Simulation summary

Within r2SCAN, a single O2 molecule in an interstitial position in low-density (4.75 g/cm³) amorphous InGaZnO4 (void-adjacent site where it sits as triplet O2 in charge state 0, neither O bonded to a metal) (remark: a learned potential made the glass; not checked against measurements, and a related check on crystals missed; one site in one model; in a larger cell the conduction band may take its electrons) is found to have a (0/−1) acceptor level below the conduction band of 0.21 eV.